Computed values

When Co2CuAl intermetallic (P-6m2) (in the Co2AgAl lattice) is calculated with PBE, the theoretical band gap is 0.00 eV.

We ran HSE06@PBE on a 2D form of W3S4Se2 and found that its theoretical band gap is 2.38 eV.